DFT results

crystal & space group & case & functional & result \\
\hline
2H-YCuO$_{2}$ & - & +1.6% uniaxial strain along [0001], other dimensions held & PET-OMat-S (machine-learned potential) & energy relative to the unstrained cell 3.381 meV/atom; uniaxial stress, positive in tension 4.292 GPa \\
ZnCdSSe & Cm & +1% biaxial strain in the (001) plane, other dimensions held & Stillinger-Weber (force field) & energy relative to the unstrained cell 2.327 meV/atom; mean in-plane stress, positive in tension 1.546 GPa \\